First-principles data

Within r2SCAN+rVV10, B2H6 adsorbed on TiN(111), with a full layer of NH in the places of the next N (coverage 1.08 per nm², intact) (remark: an idealized termination) is found to have a shortest nonbonded distance from H of the adsorbed species to Ti of the substrate surface of 3.23 angstrom and a largest change in B-H bond length on adsorption of 0.004 angstrom.